DFT results

tetragonal AlNaH$_{4}$ (101) surface (space group I4$_{1}$/a), 13.5 Å thick by r2SCAN+D3(BJ)-ATM => theoretical minimum vertical band gap 5.249 eV
HfTi2Co2Li3 (space group Ama2) by MACE-MPA-0 (machine-learned potential) => cell volume per atom 15.7 Å³/atom
face-centered cubic Rh, substitutional Mo dopant, substituted fraction x = 1/27 by r2SCAN => substitution energy E$_{sub}$ -1.28 eV
Hf2Zn3Ga (space group Fmmm) by r2SCAN+SOC => electronic density of states near the Fermi level (within about 0.4 eV) 0.402 states/eV per atom
hexagonal GaInSe$_{2}$ (space group P-6m2), substitutional Pb on the Ga site (next to 1 In and 3 Se), substituted fraction x = 1/12 by r2SCAN+D3(BJ) => a-axis lattice constant 3.916 Å, unit cell dimension c 33.00 Å, mean dopant-site bond length (CN = 4) 2.862 Å, relative variation of the volume per atom 1.674 %
InS, sheet by HSE12s => theoretical width of the largest electronic gap close to E$_{F}$ 2.596 eV, theoretical E$_{gap}$ (HOMO-LUMO) 2.596 eV
orthorhombic VInO$_{4}$ (space group Cmcm), substitutional Sc on the vanadium site, substituted fraction x = 1/6 by HSE06 => a-axis lattice constant 5.768 Å, lattice constant b 8.692 Å, unit cell dimension c 6.632 Å, mean dopant-site bond length (CN = 4) 1.971 Å, relative variation of the volume per atom 1.716 %
Mo$_{4}$W$_{4}$Nb$_{3}$, (100) surface slab, roughly 14 angstroms thick, using the ordered phase's crystallographic axes, outermost tungsten atoms replaced by aluminum by HISS => theoretical electronic band gap 0.00 eV
tetragonal Al$_{3}$CuNi$_{4}$ (110) surface (space group P4/mmm), 4.1 Å thick by PBEsol => WF 4.70 eV
monoclinic SnCaSr$_{2}$Te$_{4}$ (space group P2/m), neutral Sr monovacancy (site 2 of 2), 32-atom supercell, referenced to the pure elements by PBEsol => E$_{f}$ 5.33 eV
Rb2Se5 (space group C2/m), (010) surface, 21.2 Å film by HSE06 => conduction band minimum below the vacuum level 3.09 eV
CsAg3Se2 (space group C2/m), (100) surface, 7.6 Å film by r2SCAN+rVV10 => conduction band minimum below the vacuum level 3.10 eV
monoclinic Zn$_{4}$S$_{2}$SeTe (space group Pm), substitutional P on the S site (site 1 of 2), -2.4% in-plane biaxial strain, (001)-oriented (hexagonal parent {10-10}), doping level 1 in 8 by MACE-MPA-0+D3(BJ) (machine-learned potential) => substitution energy E$_{sub}$ 1.43 eV
tetragonal AlCoFe$_{4}$ (space group P4/mmm) by PBEsol+DMFT => largest screened d-shell local moment in the paramagnetic phase 2.319 Bohr magnetons, maximum instantaneous local moment of a d shell 2.630 Bohr magnetons
orthorhombic Ag$_{2}$GeS$_{3}$ (space group Cmc2$_{1}$), substitutional Br on the S site (next to 1 Ge), substituted fraction x = 1/24 by PBEsol => substitution energy E$_{sub}$ 0.28 eV
ZrSnS2Se2 (space group C2/m), sheet, 1 layer by rVV10 => formation energy from the elements -0.81 eV per atom
NiGeP3 (space group Cc), (010) surface, 10.6 Å film by r2SCAN => average nearest-neighbor distance ⟨d$_{NN}$⟩ 2.213 Å, vertical distance between the film's topmost and bottommost nuclei 9.147 Å, shortest interatomic distance d$_{min}$ 2.092 Å
Co$_{3}$Si, (100) surface slab, thickness: approx. 8 Å by HSE06 => electronic density of states near the Fermi level (within about 0.2 eV) 0.172 states/eV per atom, spin polarisation of the electronic states near the Fermi level 27.73 %, largest local spin magnetic moment μ$_{spin}$ 1.821 Bohr magnetons
Cs2BaI4 (space group C2/m), (010) surface, 5.1 Å film by HSE06 => conduction band minimum below the vacuum level 1.86 eV
sudovikovite (PtSe$_{2}$) by HSE06 => electronic density of states near the Fermi level (within about 0.4 eV) 0.096 states/eV per atom
BaLaCuS3 (space group P21/m), (010) surface, 4.1 Å film by HSE06 => ionisation energy 4.92 eV
tetragonal Bi$_{8}$Rh$_{3}$Y$_{4}$ (space group P-4m2) by r2SCAN+SOC => electronic density of states near the Fermi level (within about 0.4 eV) 0.613 states/eV per atom
CdZn2Se3 (space group I-4m2), neutral Zn interstitial, 30-atom cell by PBEsol+D3(BJ) => theoretical width of the largest electronic gap close to E$_{F}$ 0.709 eV, theoretical E$_{gap}$ (HOMO-LUMO) 0.709 eV
ζ′-SnAu$_{5}$ by rev-vdW-DF2 => electronic density of states near the Fermi level (within about 0.4 eV) 0.277 states/eV per atom
rhombohedral Pd$_{2}$Y$_{3}$ (space group R-3), neutral H interstitial defect, 30-atom host supercell, Y-rich regime by HSE06 (remark: doubtful: it includes the strain energy of another functional's geometry) => E$_{f}$ -0.85 eV
tetragonal BiPt$_{2}$Y$_{2}$ (100) surface (space group P4/mbm), 15.8 Å thick by LDA (remark: doubtful) => electronic density of states near the Fermi level (within about 0.2 eV) 0.445 states/eV per atom
SmSeO3Cl (space group Pnma), (010) surface, 3.6 Å film by PBEsol => net spin moment 0.83 μB/atom
tetragonal Mn$_{5}$V$_{4}$Nb (101) surface (space group P4/mmm), 5.6 Å thick by PBEsol => WF 4.03 eV
TaOCl2Br (space group C2/m), S substituting for Cl (2-fold site), 1 in 12 by optB88-vdW (remark: doubtful: it includes the strain energy of another functional's geometry) => substitution energy E$_{sub}$ 2.30 eV
orthorhombic V$_{2}$BaO$_{6}$ (space group C222), substitutional P on the O site (site 1 of 5), substituted fraction x = 1/18 by PBEsol => substitution energy E$_{sub}$ 6.01 eV
YPtZnAl2 (space group I4mm), neutral H interstitial, 25-atom cell by LDA => electronic density of states near the Fermi level (within about 0.4 eV) 0.478 states/eV per atom
trigonal NbHf$_{3}$C$_{2}$Si$_{2}$ (space group P3m1) by PBEsol+DMFT => largest screened d-shell local moment in the paramagnetic phase 0.132 Bohr magnetons, maximum instantaneous local moment of a d shell 1.696 Bohr magnetons